Simulation summary

AsIn6P4Sb in P3m1, #156 was studied in PBEsol (remark: doubtful: it includes the strain energy of another functional's geometry), where its ΔEf equals -0.1 eV/atom.
Within PBEsol, BaGa2O7P2 in R32, #155 (remark: doubtful: the cell's symmetry or starting geometry may have kept it from a lower structure) is found to have a ΔEf of -2.1 eV/atom.
Nb2Co2Al in Immm was studied in LDA, where its ΔEf equals -0.3 eV/atom.
hafnium niobium carbide (Hf2Nb2C3) in C2/m, #12 was studied in PET-MAD-S 1.6 (machine-learned potential), where its ΔEf equals -0.9 eV/atom.
AlGa3NSb3 in R3m, #160 was studied in vdW-DF-cx (remark: doubtful: it includes the strain energy of another functional's geometry), where its ΔEf equals 0.1 eV/atom.
TiNi4Al3 in I4/mmm was studied in MACE-MPA-0 (machine-learned potential), where its ΔEf equals -0.6 eV/atom.
Within SevenNet-l3i5 (machine-learned potential), the Mg-Sc-Zr compound MgSc2Zr in P4/mmm, #123 (remark: doubtful: it relaxed to a cell whose proportions differ from the given one's by over 8%) is found to have a ΔEf of 0.0 eV/atom.
Re2S7TeW2 in Pm, #6 was studied in HSE06+D3(BJ), where its ΔEf equals -0.6 eV/atom.